Q: What does DFT (r2SCAN) give for Ba<sub>24</sub>Zr<sub>3</sub>RuO<sub>31</sub>S (space group No. 99)?
A: The B<sub>0</sub> is 75 GPa.

Task: estimate the hybrid DFT (HSE06) result for Ca<sub>2</sub>MgSnTe<sub>4</sub> (space group No. 166).
Answer: theoretical E<sub>g</sub> (direct) 1.93 eV and theoretical electronic band gap E<sub>g</sub> with SOC included 1.69 eV